Computed values

| compound | symmetry | system | method | remark | top zone-centre optical mode [cm⁻¹] |
|---|---|---|---|---|---|
| tetragonal Pb3NiBa | I4mm, tetragonal | - | GGA-PBEsol | without LO-TO splitting | 181 |
| CaIr2In2 | I4/mmm | started as Fmmm | MACE-MPA-0 (machine-learned potential) | without LO-TO splitting | 181 |
| orthorhombic Hf2CaBaO6 | Pmm2, orthorhombic | - | SevenNet-l3i5 (machine-learned potential) | without LO-TO splitting | 746 |
| tetragonal InAgMg5 | P4/mmm, tetragonal | - | GGA-PBEsol | without LO-TO splitting | 261 |